First-principles data

According to optPBE-vdW, Sn(Si) (next to 6 Pt and 3 Ti) in monoclinic Pt4Ti3Si4 (C2/m, no. 12) (1 in 12) (remark: doubtful: it includes the strain energy of another functional's geometry) has a substitutional energy of 1.52 eV.
At the DFT (r2SCAN) level, Bi substituting for Te (6-fold site) in K2Te3 (Pnma) (1 in 24) shows a substitutional energy of 0.30 eV.